At the transition-state theory on RPBE with r2SCAN+rVV10's prefactor level, a single Zr adatom at a close-packed step on the Ag(100) surface (remark: the same calculation in r2SCAN+rVV10 missed its lab check on barriers; the adatom is metastable, as it's lower once it enters or rearranges the surface; functionals disagree on its spin; the prefactor is assumed, and may be tenfold off; only a scale, as the barrier is under 3 kT) shows a frequency per pathway of exchange descent at the step edge at 250 °C of 3.3e+11 s⁻¹ and a frequency per pathway of exchange descent at the step edge at 400 °C of 5.4e+11 s⁻¹.